Simulation summary

| compound | symmetry | system | theory | remark | ω_max(Γ) [1/cm] |
|---|---|---|---|---|---|
| RuIn3 | P42/mnm | under uniaxial strain of +1.6% in the [110] direction | MACE-MPA-0 (machine-learned potential) | without LO-TO splitting | 223 |
| Cd3ZnSe3Te | Cm | P = 1.5 GPa | HSE06 hybrid DFT | without LO-TO splitting | 201 |
| wolframite-type ScTaO4 | P2/c | -1% uniaxial strain along [100] | r2SCAN meta-GGA | without LO-TO splitting | 834 |
| Zn4Se3Te | Pmm2 | +1.8% shear strain between [100] and [001] | r²SCAN+rVV10 | without LO-TO splitting | 240 |
| Sr3NF3 | P21/m | - | HSE06 hybrid DFT | without LO-TO splitting | 443 |
| K2PdH6 | Fm-3m | - | DFT-LDA | without LO-TO splitting | 1977 |
| NbRu7 | Fmm2 | - | PET-MAD-S 1.6 (machine-learned potential) | without LO-TO splitting | 240 |
| Pt2Te | P63/mmc | - | MACE-MPA-0 (machine-learned potential) | without LO-TO splitting | 166 |